Crystal & Space group & Functional & Result \\
\hline
Ba2Pd2Al3 & C2/m & r²SCAN & elastic constant (C44) 48.1 GPa; elastic constant (C55) 24.9 GPa; elastic constant (C66) 14.5 GPa; elastic constant (C15) -13.0 GPa; elastic constant (C25) 0.4 GPa; elastic constant (C35) 19.5 GPa \\
UInLiCl6 & P-31c & r²SCAN+U & other spins edge below the valence band top 0.33 eV; other spins edge above the conduction band bottom 0.93 eV \\